Simulation summary

[r²SCAN] niobium phosphide (NbP) in I4_1md, freestanding 1.58-nm-diameter nanowire oriented along the [110] direction, Nb29P29 per period, 58 atoms in total (remark: partly reconstructed from the ideal cut; magnetic here, unlike the bulk, perhaps spuriously; functionals differ widely on its moments): density of states at the Fermi level = 0.347 states/(eV atom)
[r²SCAN] tantalum nitride (TaN) in Fm-3m, free-standing (100) slab, 1.32 nm thick,, 6-atomic-layer-thick film: density of states at the Fermi level = 0.331 states/(eV atom)
[PBEsol on rescaled r2SCAN geometries] Rh in Fm-3m, free-standing (111) slab, 3.08 nm thick,, 14 layers of atoms, upper face decorated with ordered hydrogen adatoms at an areal density of 8 nm⁻² (remark: functionals differ widely on its moments): Fermi-level DOS normalized per conductor atom = 1.34 states/(eV atom)
[r²SCAN] CuAl2 intermetallic in I4/mcm, free-standing (110) slab, 3.11 nm thick,, ordered hydrogen adsorption at 4.9 atoms/nm² on the upper face of a slab of 29 atomic planes, each side ending in Al initially 1.35 Å from the Al plane beneath: Fermi-level DOS normalized per conductor atom = 0.305 states/(eV atom)
[PBEsol] Cu in Fm-3m, random substitution of copper by gallium, 12.0 defects per 100 lattice sites: density of states at the Fermi level = 0.30 states/(eV atom)
[r²SCAN] Al3Ir intermetallic in P6_3/mmc, free-standing (11-20) slab, 0.43 nm thick,, 2-atomic-layer-thick film: density of states at the Fermi level = 0.378 states/(eV atom)
[r²SCAN] NiSi in Pnma, free-standing 3 nm thick (010) film, 18 atomic layers, with 3.5 H atoms/nm² adsorbed in an ordered layer on the top face: Fermi-level DOS normalized per conductor atom = 0.266 states/(eV atom)
[r2SCAN on PBEsol geometries] Al in Fm-3m, randomly placed W atoms on Al sites, 5.8 per 100 lattice sites: density of states at the Fermi level = 0.38 states/(eV atom)
[PBEsol] Ni in Fm-3m, free-standing (110) slab, 1.84 nm thick,, 15-atomic-layer-thick film: density of states at the Fermi level = 1.64 states/(eV atom)
[RPBE on rescaled r2SCAN geometries] Mo3Al in Pm-3n, free-standing 0.42 nm diameter [111] nanowire, 8 atoms per repeat, as Al2Mo6 (remark: partly reconstructed from the ideal cut): smeared DOS at EF (Fermi level inside the gap) = 0.305 states/(eV atom)
[LDA on PBEsol geometries] lutetium silicide (LuSi) in Cmcm, atomic site-swapping disorder, chemical long-range order 0.75 on a scale from 0 for random to 1 for ordered (remark: the lattice partly rebuilt itself on relaxing; a cell changed shape, which a film might not allow; not fully relaxed): density of states at the Fermi level = 0.56 states/(eV atom), ΔE per atom with respect to the ideal crystal = 0.285 eV per atom
[RPBE on rescaled r2SCAN geometries] PtAl2 intermetallic in Fm-3m, freestanding 0.47-nm-diameter nanowire oriented along the [100] direction, Al4Pt2 per period, 6 atoms in total: density of states at the Fermi level = 0.448 states/(eV atom)
[PBEsol on rescaled r2SCAN geometries] TiAl intermetallic in P4/mmm, freestanding 0.93-nm-diameter nanowire oriented along the [110] direction, 4-atom-cell indexing, 12-atom axial period of stoichiometry Al6Ti6 (remark: a lower magnetic state may have been missed): density of states at the Fermi level = 0.926 states/(eV atom)
[r²SCAN] Re in P6_3/mmc, free-standing (0001) slab, 4.02 nm thick,, 18-atomic-layer-thick film (remark: a lower magnetic state may have been missed): density of states at the Fermi level = 0.642 states/(eV atom)
[r2SCAN on PBEsol geometries] nickel silicide (NiSi2) in Fm-3m, random substitution of silicon by fluorine, concentration 9% on the silicon sublattice, 5.8 per 100 sites overall (remark: many defects may have changed form on relaxing; not fully relaxed): density of states at the Fermi level = 0.22 states/(eV atom)
[r²SCAN] Os2Al3 intermetallic in I4/mmm, free-standing (110) slab, 2.2 nm thick,, 10-atomic-layer-thick film: density of states at the Fermi level = 0.489 states/(eV atom)